First-principles data

Compound  Symmetry  Theory  Result
FeWCl5  C2/c  r2SCAN+U+rVV10  Fe–Cl nearest-neighbor distance 2.39 Å; W–Cl nearest-neighbor distance 2.46 Å
Ba2Pt6AlSi  R-3m  r2SCAN  Si 3p orbital occupancy per atom 3.0; occupied Si 3p band center relative to the Fermi level -4.25 eV
NaCoInF6  P-31c  r2SCAN+U  energy separation to the next valence band of the same spin 0.00 eV; energy separation between the spin-up and spin-down valence-band maxima 0.86 eV
PuZrN2Te  P2_1/m  HSE06  theoretical minimum vertical gap between the valence and conduction bands 0.34 eV
WMoRh6  P-6m2  r2SCAN  real part of the dielectric function at 633 nm 12; absorptive part ε_2 of the complex permittivity for 633 nm light 52
MnCo2GaN  P4/mmm  r2SCAN  Mn 3d projected DOS at the Fermi level (states/eV per Mn atom) 0.49; Co 3d projected DOS at the Fermi level (states/eV per Co atom) 0.82; Ga 4s projected DOS at the Fermi level (states/eV per Ga atom) 0.069; Ga 4p projected DOS at the Fermi level (states/eV per Ga atom) 0.15; N 2p projected DOS at the Fermi level (states/eV per N atom) 0.13
TiCoRhPt  Pmmm  r2SCAN  DOS at the Fermi level (SOC included) 0.43 per eV per atom; E_coh with spin-orbit coupling 5.60 eV atom⁻¹
NaCeF4  I4_1/amd  r2SCAN+U  μ_0M 0.13 T
Na2InSbCl6  R3  r2SCAN+rVV10  Cl 3p orbital occupancy per atom 5.5; mean energy of the filled chlorine 3p states measured from the valence band edge -2.80 eV
LaSc2MgAu4  R-3m  r2SCAN  magnitude of C_Q(Sc) 22.9 MHz; highest zero-field quadrupole resonance frequency of the Sc nuclei 4.92 MHz; Mg-site V_zz -0.28 ×10²¹ V/m²; electric field gradient asymmetry η at the magnesium nucleus 0.00; magnitude of C_Q(Mg) 1.34 MHz; highest zero-field quadrupole resonance frequency of the Mg nuclei 0.403 MHz
CsInSnBr4  I4mm  HSE06  theoretical energy gap 1.65 eV
TaPt9In2  P4/mmm  r2SCAN  imaginary part of the interband dielectric function at 3 eV 18; imaginary part of the interband dielectric function at 5 eV 7.3
C10H10N4  P-1  r2SCAN+rVV10  energy above hull (E_hull) 159 meV/atom; cohesive energy of the solid 5.03 eV atom⁻¹; crystal density 1.47 g/cc
CdP3  Pmmn  r2SCAN  Cd 4d projected DOS at the Fermi level (states/eV per Cd atom) 0.002; P 3p projected DOS at the Fermi level (states/eV per P atom) 0.085
Mn11Fe(PO4)12  Pm  r2SCAN+U shifted to the HSE06 gap  RI at 589 nm (vibration direction 4° from a) 1.85; refractive index n along [010] at λ = 589 nm 1.98; principal refractive index at 589 nm (axis nearly normal to the ab plane) 1.99
LiBa4Pu3O12  C2/m  r2SCAN+U  theoretical energy gap 1.47 eV